Simulation summary

Q: What does DFT (r2SCAN) give for a neutral B interstitial defect in C15 HfZn2 (Fd-3m, no. 227) (24-atom simulation cell)?
A: The maximum host-atom displacement is 0.556 Å.

Task: estimate the r2SCAN0 result for a neutral Sn vacancy (site 2 of 2) in GeN8Si3Sn2 (Pm, no. 6) (28-atom simulation cell).
Answer: calculated gap between the highest occupied and lowest unoccupied levels 2.880 eV, M_tot per cell 4 Bohr magnetons and maximum site-projected spin moment 0.627 Bohr magnetons

Task: estimate the PBE0 result for In4NP3 (11-20) (R3m, no. 160) (10.2 Å thick).
Answer: calculated minimum vertical band gap 1.793 eV

Task: estimate the revPBE result for a (010)-oriented surface of tungsten diphosphide (WP2) (Cmc21, no. 36) (5.6 Å thick).
Answer: WF 4.9 eV

Q: What does SevenNet-l3i5 (machine-learned potential) give for AsNb4P3 (C2, no. 5)?
A: The volume per atom is 17 Å^3/atom.

Task: estimate the DFT (PBE) result for C substituting for N (next to 1 Al and 3 Ga) in GaAlN2 (R3m) (1 in 14).
Answer: a-axis length 3.166 Å, lattice parameter c 15.63 Å, mean dopant-site bond length (CN = 4) 1.965 Å and relative change in volume per atom 0.964 %

Q: What does PET-OMat-S (machine-learned potential) give for CrGe2S2Se (Immm, no. 71) (remark: doubtful: the cell and its end members may not have kept one structure)?
A: The mixing enthalpy with respect to Immm CrGe2Se3 and Immm CrGe2S3 is 8.054 meV per atom.

Task: estimate the DFT (r2SCAN) result for a Co atom occupying a Cr lattice site in CrSi4W (C2/m, no. 12) (1 of 6 replaced) (remark: doubtful: it includes the strain energy of another functional's geometry).
Answer: ΔE_sub 1.3 eV

Q: What does DFT (PBE) give for Bi3Cl3Pb2Sr2 (Cm, no. 8)?
A: The volume per atom is 35 Å^3/atom.

Task: estimate the DFT (PBEsol) result for AsKNa2O4 (100) (I-42m, no. 121) (5.7 Å thick).
Answer: electron affinity 2.5 eV

Task: estimate the rev-vdW-DF2 result for a sheet of SnPtS2Se2 (C2/m) (2 layers).
Answer: electron affinity 5.2 eV

Task: estimate the PBE+D3(BJ) result for a Nb atom occupying a Ta lattice site in S2Se2TaW (P-6m2, no. 187) (1 of 4 replaced).
Answer: ΔE_sub 0.0 eV

Task: estimate the PBEsol+D3(BJ) result for neutral antisite Sn on the Cd sublattice in orthorhombic cadmium stannate (vs. pure elements, 28 atoms/cell) (remark: doubtful: it includes the strain energy of another functional's geometry).
Answer: defect formation enthalpy ΔHf -0.2 eV

Task: estimate the DFT (PBE) result for the (11-20) surface of LuScSbBi (R3m) (4.3 Å film).
Answer: average nearest-neighbor distance ⟨dNN⟩ 2.872 Å, film thickness measured between the outermost atomic centers 2.890 Å and minimum interatomic distance 2.828 Å

Q: What does SevenNet-0 (machine-learned potential) give for InAl2GaO6 (Cm)?
A: The compression modulus is 147 GPa.

Task: estimate the WC result for Co2FeSi6 (10-10) (P-3m1, no. 164) (9.8 Å thick) (remark: doubtful).
Answer: calculated energy band gap 0.0 eV